Computed values

Q: What does r²SCAN give for PdAu3Be4 (R3)?
A: The volumetric mass density is 12.13 g/cm³, the E_compound − E_competing phases is 24 meV atom⁻¹, the crystal binding energy relative to isolated atoms is 3.92 eV per atom and the density of states at the Fermi level is 0.28 per eV per atom.

Q: What does strained cells' levels (r2SCAN, without spin-orbit coupling) give for Ba2SiSb4 (I-42d) (temperature: 300, bands: hse06, carriers: holes, doping: 19)?
A: The deformation potential E_def of the valence band is 0.7 eV.

Task: estimate the HSE06 result for CsGa3Sb4 (C222).
Answer: computed minimum vertical gap between the valence and conduction bands 1.23 eV

Task: estimate the r²SCAN result for Li3Pt2In3 (P-4m2) (wavelength: 633, thickness: 10).
Answer: minimum ħω_p over polarizations 6.01 eV, middle principal plasma frequency normalised by the highest 1, R(633 nm) 79 %, negative of the ratio of the real to the imaginary part of the permittivity at 633 nm 2.17, lightness in CIE L*a*b* colour space 81 and CIE a* 13